Q: What does r2SCAN give for Ta14 V1 W1 in Cmmm?
A: The mean Ta Bader volume is 17.8 Å³, the mean V Bader volume is 12.8 Å³ and the mean W Bader volume is 20.8 Å³.

Q: What does r2SCAN give for Bi2Mo2O7(TeO3)2 in P-1?
A: The mean Bi Bader volume is 17.2 Å³, the mean Mo Bader volume is 9.1 Å³, the mean Te Bader volume is 17.4 Å³ and the mean O Bader volume is 13.9 Å³.

Q: What does r2SCAN give for Pm2UO6 in Immm?
A: The mean Pm Bader volume is 15.1 Å³, the mean U Bader volume is 13.9 Å³ and the mean O Bader volume is 12.7 Å³.

Task: estimate the r2SCAN result for Co1 Y1 in Pnma.
Answer: mean Y Bader volume 17.8 Å³ and mean Co Bader volume 24.2 Å³

Task: estimate the r2SCAN result for Ca4 Ga1 Sn1 in C2/c.
Answer: mean Ca Bader volume 18.8 Å³, mean Ga Bader volume 51.6 Å³ and mean Sn Bader volume 72.0 Å³

Task: estimate the r2SCAN result for Au3 Cs2 F12 Na1 in R-3.
Answer: mean Cs Bader volume 36.3 Å³, mean Na Bader volume 8.1 Å³, mean Au Bader volume 17.7 Å³ and mean F Bader volume 15.6 Å³

Q: What does r2SCAN give for V6IrAl in Pm-3?
A: The mean V Bader volume is 11.9 Å³, the mean Ir Bader volume is 22.7 Å³ and the mean Al Bader volume is 14.0 Å³.

Task: estimate the r2SCAN result for Sc2Ir5InSi2 in P4/mbm.
Answer: mean Sc Bader volume 10.1 Å³, mean Ir Bader volume 21.2 Å³, mean In Bader volume 14.7 Å³ and mean Si Bader volume 8.1 Å³

Task: estimate the r2SCAN result for Sn1 Ta1 Ti2 in Cmcm.
Answer: mean Ti Bader volume 11.9 Å³, mean Ta Bader volume 22.1 Å³ and mean Sn Bader volume 25.5 Å³

Q: What does r2SCAN give for As1 O6 V1 Zn1 in P-31c?
A: The mean Zn Bader volume is 9.1 Å³, the mean V Bader volume is 6.1 Å³, the mean As Bader volume is 5.7 Å³ and the mean O Bader volume is 11.6 Å³.

Q: What does r2SCAN give for Mg3Pt12Cu in P4/mmm?
A: The mean Mg Bader volume is 4.9 Å³, the mean Pt Bader volume is 17.9 Å³ and the mean Cu Bader volume is 10.0 Å³.

Task: estimate the r2SCAN result for Cu2 Mn1 Pd4 Te1 in R-3m.
Answer: mean Mn Bader volume 11.0 Å³, mean Pd Bader volume 16.8 Å³, mean Cu Bader volume 12.1 Å³ and mean Te Bader volume 19.6 Å³